Computed values

When a Pd substitutional next to the H interstitial in diamond cubic Si (space group No. 227) (charge 0, spin 1/2, about C1 symmetry, nucleus: Si with 4 Si at 2.35 to 2.36 Å, 3.85 Å from the atom with the most spin) is calculated with DFT-HSE06 (remark: the isotropic part lacks core polarization), the principal ²⁹Si hyperfine value (smallest in size) is -16.1 MHz, the principal ²⁹Si hyperfine value (middle in size) is -16.5 MHz and the principal ²⁹Si hyperfine value (largest in size) is -27.2 MHz.